First-principles data

| Compound | Symmetry | System | Method | Remark | Result |
|---|---|---|---|---|---|
| InAl3Te4 | Cm | - | HSEsol, of the electrons alone, at long wavelengths | - | refractive index anisotropy (Δn) 0.195; index of refraction 2.759 |
| PdTe5 | P-3m1, trigonal | - | DFT (r2SCAN) | - | cell volume per atom 28.7 Å3/atom |
| In4ZnP4S | R3m, rhombohedral | - | HSE06 with spin-orbit coupling where it matters, over all directions | - | effective mass of electrons 0.12 m_e |
| Nb4TaGe3(411) surface | I4/mcm, tetragonal | - | DFT (r2SCAN) | - | work function Φ 4.06 eV |
| Ag2SrGeS4 | I222, orthorhombic | - | Boltzmann equation in the hybrid HSE06 | - | mean relative phonon linewidth at room temperature (HSE06) 13.1 % |
| neodymium orthoferrite | Pnma, orthorhombic | - | DFT (r2SCAN) | without scattering by spins | r2SCAN-BTE κ_l ∥ a at room temperature 4.43 W/mK; component of the lattice thermal conductivity tensor along b at room temperature (DFT-r2SCAN, BTE) 5.77 W/mK; lattice contribution to the c-axis thermal conductivity at room temperature from Boltzmann transport theory at the r2SCAN level 5.74 W/mK; κ_L (avg., isotopically pure, 300 K, r2SCAN-BTE) 5.36 W/mK; κ_L along the highest-κ direction at room temperature (r2SCAN, BTE) 5.77 W/mK |
| CrLiGe2O6 | C2/c, monoclinic | - | r²SCAN+U | - | formation energy per atom -2.10 eV atom⁻¹ |
| Er11Ir4Tl9 | Cmmm | (110) surface | DFT (r2SCAN) | - | surface energy γ 0.96 J/m2 |